DFT results

Crystal  Space group  System  Functional  Remark  Result
MgZnPoTe  Cc  -  DSH  -  calculated band gap 2.28 eV
Mn$_2$Ge$_2$STe$_3$  R3m  -  r²SCAN  not the ground state  theoretical density 5.748 g/cm³; average nearest-neighbor distance ⟨d$_{NN}$⟩ 2.804 Å; a-axis length 4.086 Å; length of lattice vector c 40.15 Å; average first-shell bond length around the Mn site 2.804 Å
galena (PbS)  Fm$\bar{3}$m  under +4.5% shear between [110] and [001]  rev-vdW-DF2  -  elastic strain energy 3.470 meV atom⁻¹; τ 0.907 GPa
PtTeCl$_2$  P2$_1$/m  -  r2SCAN+rVV10  without LO-TO splitting  top zone-centre optical mode 280 cm⁻¹